According to learned potential, on a structure that it relaxed and DFT didn't, the (210) surface of Cu2MnIn in Fm-3m has a H adsorption energy from a machine-learned potential (geometry optimized with that potential, not DFT) of -0.35 eV, an E_ads of CH3 (MLIP energy and geometry, no DFT relaxation) of 0.53 eV and a machine-learning force field (MLFF) ΔE_ads(H) − ΔE_ads(CH3) after MLFF relaxation with no DFT refinement of -0.88 eV.

At the learned potential, on a structure that it relaxed and DFT didn't level, the MnP-type RhSb(011) surface shows a H adsorption energy from a machine-learned potential (geometry optimized with that potential, not DFT) of -0.02 eV, an O adsorption energy from a machine-learned potential (geometry optimized with that potential, not DFT) of 1.68 eV and a ΔE_H* − ΔE_O* (ML potential, geometry relaxed by the same potential and not by DFT) of -1.70 eV.

At the learned potential, on a structure that it relaxed and DFT didn't level, the YCu2P2(01-11) surface in P-3m1 shows a H adsorption energy from a machine-learned potential (geometry optimized with that potential, not DFT) of -0.22 eV, an E_ads of CH3 (MLIP energy and geometry, no DFT relaxation) of 0.36 eV and a machine-learning force field (MLFF) ΔE_ads(H) − ΔE_ads(CH3) after MLFF relaxation with no DFT refinement of -0.59 eV.

According to learned potential, on a structure that it relaxed and DFT didn't, the LaCuSb2(102) surface in P4/nmm has a H adsorption energy from a machine-learned potential (geometry optimized with that potential, not DFT) of -0.18 eV, an E_ads of CH3 (MLIP energy and geometry, no DFT relaxation) of 0.47 eV and a machine-learning force field (MLFF) ΔE_ads(H) − ΔE_ads(CH3) after MLFF relaxation with no DFT refinement of -0.65 eV.

At the learned potential, on a structure that it relaxed and DFT didn't level, the (010) surface of NdMg2Ni in Cmcm shows a H adsorption energy from a machine-learned potential (geometry optimized with that potential, not DFT) of -0.67 eV, a N adsorption energy from a machine-learned potential (geometry optimized with that potential, not DFT) of -1.78 eV and a ΔE_H* − ΔE_N* (ML potential, geometry relaxed by the same potential and not by DFT) of 1.11 eV.

At the learned potential, on a structure that it relaxed and DFT didn't level, the (103) surface of ErNi2Si2 in I4/mmm shows a H adsorption energy from a machine-learned potential (geometry optimized with that potential, not DFT) of -0.41 eV, a N adsorption energy from a machine-learned potential (geometry optimized with that potential, not DFT) of -1.11 eV and a ΔE_H* − ΔE_N* (ML potential, geometry relaxed by the same potential and not by DFT) of 0.70 eV.

At the learned potential, on a structure that it relaxed and DFT didn't level, the ZrCoAs(010) surface in Pnma shows a H adsorption energy from a machine-learned potential (geometry optimized with that potential, not DFT) of -1.23 eV, a N adsorption energy from a machine-learned potential (geometry optimized with that potential, not DFT) of -2.08 eV and a ΔE_H* − ΔE_N* (ML potential, geometry relaxed by the same potential and not by DFT) of 0.85 eV.

According to learned potential, on a structure that it relaxed and DFT didn't, the Ti2CuCd(001) surface in P4mm has a H adsorption energy from a machine-learned potential (geometry optimized with that potential, not DFT) of -0.34 eV, an E_ads of CH3 (MLIP energy and geometry, no DFT relaxation) of 0.99 eV and a machine-learning force field (MLFF) ΔE_ads(H) − ΔE_ads(CH3) after MLFF relaxation with no DFT refinement of -1.33 eV.

According to learned potential, on a structure that it relaxed and DFT didn't, the MgPtAl(001) surface in P4/nmm has a H adsorption energy from a machine-learned potential (geometry optimized with that potential, not DFT) of -0.21 eV, an E_ads of CH3 (MLIP energy and geometry, no DFT relaxation) of 1.01 eV and a machine-learning force field (MLFF) ΔE_ads(H) − ΔE_ads(CH3) after MLFF relaxation with no DFT refinement of -1.22 eV.

At the learned potential, on a structure that it relaxed and DFT didn't level, the TbNiHg(010) surface in Cmcm shows a H adsorption energy from a machine-learned potential (geometry optimized with that potential, not DFT) of 0.01 eV, an E_ads of CH3 (MLIP energy and geometry, no DFT relaxation) of 1.02 eV and a machine-learning force field (MLFF) ΔE_ads(H) − ΔE_ads(CH3) after MLFF relaxation with no DFT refinement of -1.00 eV.

At the learned potential, on a structure that it relaxed and DFT didn't level, the NdNiAl2(010) surface in Cmcm shows a H adsorption energy from a machine-learned potential (geometry optimized with that potential, not DFT) of -0.71 eV, a N adsorption energy from a machine-learned potential (geometry optimized with that potential, not DFT) of -1.84 eV and a ΔE_H* − ΔE_N* (ML potential, geometry relaxed by the same potential and not by DFT) of 1.13 eV.

At the learned potential, on a structure that it relaxed and DFT didn't level, the LaCu2P2(103) surface in I4/mmm shows a H adsorption energy from a machine-learned potential (geometry optimized with that potential, not DFT) of -0.50 eV, an E_ads of CH3 (MLIP energy and geometry, no DFT relaxation) of 0.17 eV and a machine-learning force field (MLFF) ΔE_ads(H) − ΔE_ads(CH3) after MLFF relaxation with no DFT refinement of -0.67 eV.

According to learned potential, on a structure that it relaxed and DFT didn't, the (001) surface of Ba2PdAu in P21/m has a H adsorption energy from a machine-learned potential (geometry optimized with that potential, not DFT) of -0.33 eV, an O adsorption energy from a machine-learned potential (geometry optimized with that potential, not DFT) of -0.89 eV and an E_ads of OH (MLIP energy and geometry, no DFT relaxation) of -1.5 eV.

According to learned potential, on a structure that it relaxed and DFT didn't, the VNi2Pd4Pt3(001) surface in P2/m has a H adsorption energy from a machine-learned potential (geometry optimized with that potential, not DFT) of -0.47 eV, an E_ads of OH (MLIP energy and geometry, no DFT relaxation) of 0.79 eV and a machine-learning force field (MLFF) ΔE_ads(H) − ΔE_ads(OH) after MLFF relaxation with no DFT refinement of -1.26 eV.